First-principles data

Ba5PdAu (C2/c) was studied in r²SCAN, where its plasma energy ħω_p equals 1.34 eV, its root-mean-square Fermi velocity equals 2.66 ×10⁵ m/s, its product of resistivity and mean free path equals 76.9 ×10⁻¹⁶ Ω m², its smallest principal plasma frequency equals 1.12 eV, its max. plasma freq. equals 1.60 eV and its best-axis ρλ equals 57.4 ×10⁻¹⁶ Ω m².